Q: What does Boltzmann equation in r2SCAN give for monocalcium aluminate (CaAl2O4) (P63) (temperature: 600)?
A: The mean lattice thermal conductivity in r2SCAN at 600 K is 1.87 W/(m K), the lattice thermal conductivity in its worst direction at 600 K by the Boltzmann equation in r2SCAN is 1.85 W/(m K), the ratio of the best direction's lattice thermal conductivity to the worst's at 600 K by the Boltzmann equation in r2SCAN is 1.03, the mean width of the phonons, as a share of their frequency, at 600 K by the Boltzmann equation in r2SCAN is 4.94 % and the share of the lattice thermal conductivity that is tunnelling between modes at 600 K by the Boltzmann equation in r2SCAN is 60.34 %.